Simulation summary

Within r2SCAN with semicore states, an In atom (bonded to 6 O at 2.05 to 2.52 Å) in amorphous In-Zn oxide (In:Zn = 2:1) (defect-free, quenched sample 5) (remark: such values missed their lab check, which had only other elements; a learned potential made the glass) is found to have a C_Q (e²qQ/h) of ¹¹⁵In of -206 MHz.